{"formula": "Cu2LaNi3", "sg": "P6/mmm", "xc": "SCAN", "remark": "doubtful: it includes the strain energy of another functional's geometry", "enthalpy of mixing ΔH_mix from the P6/mmm end members LaNi5 and LaCu5 [meV per atom]": -16.84}